When Cu substituting for Ir (4-fold site) in Mg2TiIr5B2 in P4/mbm (1 in 20) is calculated with DFT (r2SCAN), the lattice parameter a is 9.428 Å, the unit-cell edge length c is 2.956 Å, the ⟨d_NN⟩ (dopant site, 4-fold coordination) is 2.219 Å and the lattice volume change on a per-atom basis is -0.323 %.